DFT results

With transition-state theory on rev-vdW-DF2//r²SCAN+rVV10, we obtain for the reaction MoO2Br2 → MoO2Br* + Br* at a full inhibitor layer of butanethiol (bound by BuSH → C4H9S* + ½ H2; 5.6 per nm²) on bare (100) face of TiN (in-plane cell area 1.78 nm², pressure of the gas 10 Pa) (remark: not checked against measurements; from a constrained structure, not a true saddle; other bonds change too; the inhibitors move aside, over an unknown barrier; the reference layer relaxed to a lower form; the top is only an upper limit; the top may be a constrained point on the way into the layer; with estimated vibrations) a log10[k(400 °C)/s⁻¹] for the adsorbed precursor state reacting of -0.4, a log10(k$_{rev}$/s⁻¹) at 400 °C of -2.4 and a log10 of the reactive sticking probability at 400 °C of -16.0.

Calculations on tetrakis(dimethylamido)hafnium adsorbed on a full inhibitor layer of (dimethylamino)trimethylsilane (bound by SiMe3(NMe2) → SiC3H9* + C2H6N*; 0.8 per nm²) on adsorbate-free amorphous HfO$_2$ (1.19 nm² supercell) with transition-state theory on HSE06-D3(BJ)//r²SCAN+rVV10 (remark: not checked against measurements; one patch of a glass that a learned potential made; with estimated vibrations) yield an Arrhenius E$_{des}$ for intact molecular desorption at 250 °C of 2.00 eV, a log10[k$_{des}$,mol (s⁻¹)] at 150 °C of 1.8, a log10[k$_{des}$,mol (s⁻¹)] at 250 °C of 6.4 and a log10[k$_{des}$,mol (s⁻¹)] at 350 °C of 9.5.

Calculations on the reaction MoCl5 → MoCl4* + Cl* at a full inhibitor layer of ethanol (bound by EtOH + OH* → C2H5O* + H2O; 3.4 per nm²), less one molecule per cell, on native oxide of tungsten, modeled as amorphous WO$_3$ with 4.1 OH per nm² (in-plane cell area 1.46 nm², pressure of the gas 10 Pa) with transition-state theory on HSE06-D3(BJ)//r²SCAN+rVV10 (remark: not checked against measurements; a lower path may exist; one patch of a glass that a learned potential made; the product can fall back, so it assumes a further step that takes 1 s; the top may be a constrained point on the way into the layer; with estimated vibrations) yield a common logarithm of the net per-site reaction rate in s⁻¹ at 250 °C, competition from other reactions ignored of -1.4, a common logarithm of the net per-site reaction rate in s⁻¹ at 400 °C, competition from other reactions ignored of -4.1 and a common logarithm of the net per-site reaction rate in s⁻¹ at 550 °C, competition from other reactions ignored of -5.8.

Calculations on bis(cyclopentadienyl)dihydridomolybdenum adsorbed on a full inhibitor layer of butanethiol (bound by BuSH → C4H9S* + ½ H2; 6.1 per nm²), less one molecule per cell, on bare tungsten(110) (1.48 nm² supercell) with r²SCAN+rVV10 (remark: not checked against measurements; the reference layer relaxed to a lower form) yield a molecular adsorption energy (negative if bound) of -0.57 eV.

With transition-state theory on rev-vdW-DF2//r²SCAN+rVV10, we obtain for bis(1-dimethylamino-2-propoxo)nickel adsorbed on SiOCH model surface of methylated a-SiO$_2$ (2.8 Si-CH$_3$/nm², 1.4 OH/nm²) (in-plane cell area 1.45 nm², pressure of the gas 10 Pa) (remark: not checked against measurements; one patch of a glass that a learned potential made; the slab may have a lower form) a log10 of the equilibrium site occupancy (fraction of sites) by the intact molecule at 250 °C, neglecting reactions of -3.9.

Calculations on the reaction SiMe2Cl2 → C2H5Cl2Si* + H* (by C-H scission; SiMe2Cl2 = dichlorodimethylsilane) on bare copper(111) (0.88 nm² supercell) with rev-vdW-DF2//r²SCAN+rVV10 (remark: r2SCAN+rVV10 missed its lab check on barriers) yield a ΔE‡ (from the adsorbed state) of 1.46 eV and a ΔE‡ relative to the separated reactants of 1.07 eV.

With r²SCAN+rVV10, we obtain for the reaction Mo(CO)6 → Mo(CO)5* + CO at a full inhibitor layer of trimethoxy(phenyl)silane (bound by SiPh(OMe)3 + H* → SiC8H11O2* + CH4O; 1.8 per nm²) on OH-terminated amorphous Al$_2$O$_3$ (7.2 OH nm⁻²) (1.11 nm² supercell) (remark: not checked against measurements; one patch of a glass that a learned potential made; the slab has a lower form) a ΔE‡ relative to the separated reactants of 1.21 eV, a ΔE‡ (from the adsorbed state) of 1.82 eV, a ΔE$_{rxn}$ (separated reactants → adsorbed products) of 1.18 eV and a reaction energy from the separated reactants to the separated products of 0.78 eV.

Calculations on the reaction [C6H6N]* + HfCl4 → Cl* + [C6H6N]HfCl3* at a full inhibitor layer of aniline (bound by aniline → C6H6N* + ½ H2; 3.9 per nm²), less one molecule per cell, on (2×1) oxygen-covered Mo(110) surface (½ ML in threefold sites) (1.82 nm² supercell) with optB88-vdW//r²SCAN+rVV10 (remark: not checked against measurements) yield a ΔE$_{rxn}$ (separated reactants → adsorbed products) of -0.39 eV and a reaction energy from the separated reactants to the separated products of 1.90 eV.